Q: What does DFT-PBEsol give for Na2NiBeGa4As3 (space group R3m)?
A: The bulk modulus is 52 GPa.